DFT results

ordered Mg₀.₅Zn₀.₅Se (P4̄m2, #115), Te_Se center, an ordered alloy
functional: r²SCAN+rVV10
nearest-neighbour Te–Zn distance, charge state +1: 2.65 angstrom
displacement of Te from the lattice site in charge state +1: 0.09 angstrom